First-principles data

[ωB97X-D3(BJ)] gaseous GeH(NH2)3, name: triaminogermane: r(Ge-H) (center to ligand) = 1.540 angstrom, r(Ge-N) (center to ligand) = 1.835 angstrom, min ∠H-Ge-N = 106 °, largest H–Ge–N bond angle = 120 °, smallest angle subtended at germanium by two bonded nitrogen atoms = 103 °, maximum N-Ge-N angle = 121 °